DFT results

## alpha-quartz SiO2, V_{O}–Hf_{Si} pair, charge -1, spin 1/2, about C1 symmetry, nucleus: O with 2 Si at 1.61 to 1.62 Å, 3.5 Å from the atom with the most spin
DD-PBE0 on HSE06 geometries results
remark: a lower, rearranged state exists
isotropic ¹⁷O hyperfine coupling a: -15.1 MHz
axial ¹⁷O hyperfine coupling b (A∥ = a + 2b): -1.09 MHz
quadrupole coupling eQVzz/h of ¹⁷O: -5.47 MHz
net spin on the atom (in its Voronoi cell): 0.035 electrons